RPBE//rev-vdW-DF2 predicts that the reaction SiH(CH3)3* → SiH(CH3)2* + CH3* on Ru(0001) precovered with 2.5 acac per nm² (1.59 nm² cell, acac: acetylacetonate) (remark: the saddle has no imaginary mode on a rigid slab; any barrier to entering the layer is left out; DFT didn't follow the whole path; an earlier saddle may be higher) has an energy of the transition state relative to the gas-phase reactant of 2.02 eV.
rev-vdW-DF2 predicts that the conversion of adsorbed Rh(acac)3 into adsorbed Rh(acac)2 plus adsorbed acac on Rh(111) covered beforehand with 5.7 CO per nm² (1.57 nm² cell, acac: acetylacetonate) (remark: this method missed its lab check on clean surfaces' barriers; the saddle has no imaginary mode on a rigid slab; any barrier to entering the layer is left out; DFT didn't follow the whole path) has an energy of the transition state relative to the gas-phase reactant of -1.04 eV.
optB88-vdW//rev-vdW-DF2 predicts that the surface reaction NH3_ads → NH2_ads + H_ads on Mo(321) with 9.0 × 10¹⁴ cm⁻² of preadsorbed CO (1.11 nm² surface supercell) (remark: the same calculation in rev-vdW-DF2 missed its lab check on clean surfaces' barriers; the layer has a lower arrangement that the search missed; the search may have missed a lower arrangement of the layer; any barrier to entering the layer is left out) has an energy of the transition state relative to the gas-phase reactant of -0.11 eV.